First-principles data

At the r2SCAN+rVV10 level, Ti3Te2 (space group I4/mmm) shows a formation energy per atom of -0.64 eV/atom.
At the DFT-r2SCAN level, Zr6ON2 (space group Pnnm) shows a r2SCAN plasma frequency of 2.25 eV, a ρ(300 K) for 8 nm × 8 nm wire from r2SCAN of 135.6 μΩ·cm, a ρph(77 K) from Ziman's formula with r2SCAN of 15.98 μΩ·cm, a τ_Drude(300 K) of 6.84 fs, a r2SCAN phonon-limited TCR at room temperature of 0.399 % per K and a r2SCAN electrical resistivity anisotropy ratio (max/min) of 2.04.
According to strained cells' stresses (r2SCAN), SrNb8O14 (space group Pbam) has a longitudinal elastic stiffness given to AMSET of 334 GPa.
At the DFT-r2SCAN level, LiMgGe (space group F-43m) shows an atomic volume of 20.6 Å^3/atom.